DFT results

At the r2SCAN level, Ti$_{10}$Ga$_3$Sb$_3$ (space group Fmm2) shows a calculated band gap of 0.00 eV.
According to an optimally tuned hybrid with spin-orbit coupling, PbSn(BO$_3$)$_2$ (space group R$\bar{3}$) has a calculated band gap of 5.72 eV.
According to HSE06, CaHo$_2$Te$_2$Se$_2$ (space group P2/m) (remark: 4f levels left out) has a calculated band gap of 1.05 eV.
At the HSE06+D3 level, Au$_3$InGa$_2$Se$_6$ (space group I$\bar{4}$) shows a calculated band gap of 0.23 eV.
According to r2SCANh, Ba$_3$In$_4$Bi$_4$ (space group Immm) has a calculated band gap of 0.00 eV.
At the r2SCAN+rVV10 level, Ni11Ge2Se4 (space group P-4m2) shows a calculated band gap of 0.00 eV.
At the r2SCAN level, Ca$_2$IrSi (space group P2$_1$/m) shows a calculated band gap of 0.00 eV.
According to HSE06, gadolinium titanate pyrochlore has a calculated band gap of 4.42 eV. As measured, it has a band gap of 3.5 eV (cubic pyrochlore).
At the HSE06 level, Sr$_3$InAs$_3$ (space group Cmce) shows a calculated band gap of 1.20 eV.
At the HSE06 level, Cu$_2$CdSiTe$_3$Se (space group Cm) shows a calculated band gap of 1.23 eV.
According to G0W0 with spin-orbit coupling, InGa2N3 (space group Cmc21) has a calculated band gap of 2.28 eV.
According to HSE06, CdIn$_4$Sb$_4$Se (space group R3m) (remark: without spin-orbit coupling) has a calculated band gap of 0.30 eV.
At the r2SCAN level, V$_8$Co (space group C2/m) shows a calculated band gap of 0.00 eV.
According to HSE06, wollastonite (calcium metasilicate) (space group P$\bar{1}$) has a calculated band gap of 6.65 eV.
According to HSE06, wurtzite beryllium oxide has a calculated band gap of 9.58 eV. In the lab, BeO (P63mc) shows a band gap of 10.6 eV.
At the HSE06 level, Mg$_8$NiAl$_{15}$O$_{32}$ (space group R$\bar{3}$m) shows a calculated band gap of 2.43 eV.
At the HSE06 level, BaSi2O5 (space group Cmce) shows a calculated band gap of 5.90 eV.
At the r2SCAN+rVV10 level, BaPb$_3$O$_4$ (space group P$\bar{3}$m1) shows a calculated band gap of 1.77 eV.
According to HSE06, Zn$_2$SiTe$_4$ (space group I$\bar{4}$2m) has a calculated band gap of 1.97 eV.
At the HSE06 level, Ca$_8$Ti$_7$GeO$_{24}$ (space group I4/m) shows a calculated band gap of 3.98 eV.
According to r2SCAN, Fe$_2$Be (space group I4/mcm) has a calculated band gap of 0.00 eV.
At the HSE06 level, TaVO$_4$ (space group I4$_1$md) shows a calculated band gap of 2.80 eV.
At the HSE06 level, ScMoO4 (space group P-1) shows a calculated band gap of 1.92 eV.
At the HSE06 level, NaBC (space group P6$_3$/mmc) shows a calculated band gap of 1.81 eV.